DFT results

Task: estimate the r2SCAN0 result for CdZnGeSe4 [I-4].
Answer: calculated E_gap 2.73 eV

Q: What does EAM (force field) give for Ta2WCo9 [R3m]?
A: The cell volume per atom is 12.2 A^3/atom.

Q: What does WC give for Sc2InGaN4 [Ima2] (remark: doubtful: it includes the strain energy of another functional's geometry)?
A: The formation energy from the elements is -1.15 eV atom⁻¹.

Q: What does SevenNet-0 (machine-learned potential) give for HfPtNi2Al4 [R3m]?
A: The K_0 is 126 GPa.

Q: What does rMGGAC give for Heusler NbCo2Sn?
A: The net magnetic moment μ is 0.75 Bohr magnetons per atom.
Measurements on it find a saturation moment per atom of 0.13 μB (L2_1).

Q: What does SevenNet-l3i5 (machine-learned potential) give for Sc3FeGa3Ge2 [P-62m] (biaxially strained by +2% in the (10-10) plane)?
A: The strain energy is 5.639 meV/atom and the average of the two in-plane principal stresses (tension taken as positive) is 2.599 GPa.

Task: estimate the DFT-r2SCAN result for Ba5Mn5O13 [P4/m].
Answer: mass density 6.183 g/cm³, ⟨d_NN⟩ 2.116 Å, length of lattice vector a 8.984 Å, c lattice constant 3.891 Å and mean first-shell distance at the Ba site 2.885 Å

Q: What does r2SCAN0 give for CO2 [Pbcn] (4.5 GPa)?
A: The calculated E_gap is 9.72 eV.

Task: estimate the DFT (LDA) result for HgPbTe2 [P6_3mc].
Answer: reciprocal of the direction-averaged inverse hole effective mass 0.378 mₑ

Task: estimate the BEEF-vdW result for Fe7Ni3 [C2/m].
Answer: net magnetic moment μ 1.90 Bohr magnetons per atom
Experiment gives Fe0.7Ni0.3 (alloy, fcc, Fm-3m) a saturation moment per atom of 1.16 μB (powder, 5 K, 5 μm single-crystal particles, magnetization curve extrapolation).

Task: estimate the DFT-r2SCAN result for LiNi2 [Imma].
Answer: cell volume per atom 10.6 A^3/atom

Task: estimate the DFT-r2SCAN result for VNi2Si3 [P-4m2].
Answer: cell volume per atom 13.2 A^3/atom

Task: estimate the DFT-HSE06 result for In4GeO3 [I4/mmm] (remark: doubtful: it includes the strain energy of another functional's geometry).
Answer: formation energy from the elements -0.53 eV atom⁻¹

Task: estimate the DFT (LDA) result for Heusler TiRu2Ga.
Answer: DOS near E_F (about ±0.2 eV) 0.889 states/eV per atom and average band velocity magnitude at E_F 3.344 10⁵ m/s

Q: What does DFT-PBEsol give for MnNi5Fe2 [I4/mmm]?
A: The net magnetic moment μ is 1.41 Bohr magnetons per atom.

Task: estimate the DFT-r2SCAN result for AgNi8In3 [R3m].
Answer: mass density 9.565 g/cm³, ⟨d_NN⟩ 2.534 Å, length of lattice vector a 4.837 Å, c lattice constant 23.70 Å and mean first-shell distance at the Ni site 2.527 Å

Q: What does WC give for TaGeW2Si2 [Amm2] (20 GPa)?
A: The DOS near E_F (about ±0.2 eV) is 0.539 states/eV per atom.

Q: What does DFT-r2SCAN give for BaCaAl2O5 [Cm]?
A: The average electron effective mass is 0.52 mₑ.

Q: What does DFT-HSE06 give for Cd2SeTe [Pmmn]?
A: The DOS near E_F (about ±0.2 eV) is 0.129 states/eV per atom.

Q: What does DFT-PBEsol give for Rb2Sc2Sb2S [I4/mmm]?
A: The formation energy from the elements is -1.07 eV atom⁻¹.

Task: estimate the DFT-r2SCAN result for Ti3VMoC5 [Cm].
Answer: length of lattice vector a 9.583 Å, length of lattice vector b 4.297 Å, c lattice constant 6.768 Å, mass density 5.895 g/cm³, ⟨d_NN⟩ 2.109 Å and lattice angle β of the conventional cell 134.9 degrees

Q: What does r2SCAN+D3(BJ) give for WNbSSe3 [C2/m]?
A: The mass density is 7.312 g/cm³, the ⟨d_NN⟩ is 2.489 Å, the length of lattice vector a is 26.11 Å, the length of lattice vector b is 3.347 Å, the c lattice constant is 5.804 Å and the lattice angle β of the conventional cell is 102.2 degrees.

Q: What does PBEsol+SOC give for Cs2KVBr6 [Fm-3m] (spins ferromagnetic)?
A: The calculated E_gap is 0.00 eV.

Task: estimate the PBEsol+DMFT result for Ba2CuO2F2 [I4/mmm].
Answer: calculated E_gap 0.92 eV